First-principles data

We ran HSE06 hybrid DFT on La on the Hf site adjacent to In on the Hf site in monoclinic hafnium oxide (remark: the host may rearrange around In_Hf–La_Hf(0)) and found that its total magnetic moment in charge state 0 is 0 Bohr magnetons.